Computed values

We ran Boltzmann equation in the hybrid HSE06 on ZnAg$_{2}$SiTe$_{4}$ [I$\bar{4}$] (temperature: 300) and found that its average κ$_{L}$ at 300 K (HSE06, BTE) is 1.39 W/mK, its smallest eigenvalue of κ$_{lat}$ (HSE06, phonon BTE, T = 300 K) is 1.39 W/mK, its max/min LTC anisotropy at 300 K (DFT-HSE06 + BTE) is 1.01, its average phonon linewidth-to-frequency ratio at 300 K from the Boltzmann transport equation with HSE06 is 3.50 % and its relative coherence contribution to the lattice thermal conductivity at 300 K (BTE, HSE06) is 6.00 %.